Simulation summary

When Pt_{i} in low quartz (silicon(IV) oxide) (total spin moment of 0 μB in the 0 charge state and 1 μB in the -1 charge state) is calculated with HSE06 (remark: one charge is never the lowest (negative U); one vibration describes it poorly; from an extrapolated curve; such values missed their lab check), the Huang–Rhys factor on the q = -1 potential energy surface, starting from the q = 0 structure is 160.
We ran DD-r²SCAN on W_{Hf} in m-hafnium(IV) oxide (total spin moment of 2 μB in the -2 charge state and 1 μB in the -3 charge state, with a metastable structure in the -2 charge state) (remark: one charge is never the lowest (negative U); the same atoms are lower as another defect; one vibration describes it poorly; such values missed their lab check) and found that its Huang–Rhys factor on the q = -2 potential energy surface, starting from the q = -3 structure is 47, its effective phonon energy ħΩ in charge state -2, along the -2/-3 configuration coordinate is 25 meV and its effective phonon energy ħΩ in charge state -3, along the -2/-3 configuration coordinate is 30 meV.
We ran DD-r²SCAN on the Sn_{Ga}-Va_{O} associate in InGaZnO4 (indium gallium zinc oxide) in P2/m, #10 (ordered cation arrangement, at the O site with 1 Ga and 3 In nearest neighbours, mean distance 2.15 Å, net magnetization 0 μB in charge state +3 and 1 μB in charge state +2, metastable structure in charge state +2) (remark: one charge is never the lowest (negative U); the pair isn't bound at some charges; one vibration describes it poorly; from an extrapolated curve; such values missed their lab check) and found that its Huang–Rhys factor on the q = +2 potential energy surface, starting from the q = +3 structure is 61.
We ran r²SCAN on the Sb_{Si}-Cl_{i} associate in elemental silicon-I (total spin moment of 1 μB in the +1 charge state and 0 μB in the 0 charge state, with a metastable structure in the 0 charge state) (remark: one charge is never the lowest (negative U); the pair isn't bound at some charges; one vibration describes it poorly; from an extrapolated curve; such values missed their lab check) and found that its Huang–Rhys factor on the q = 0 potential energy surface, starting from the q = +1 structure is 13.